Calculated properties

## Mn3ReO6 (manganese rhenium oxide) [P21/c], (010) surface, 5.2 Å slab
DFT-PBEsol results
remark: not the ground state
surface energy per unit area: 0.89 J m-2

## Mg-Pd-Ag compound Mg3Pd2Ag3 [P-62m]
DFT (r2SCAN) results
lattice parameter a: 7.294 Å
unit-cell edge length c: 2.976 Å